{"compound": "low-temperature Mn4Al11(02-1) surface", "method": "r2SCAN", "WF [eV]": 4.20}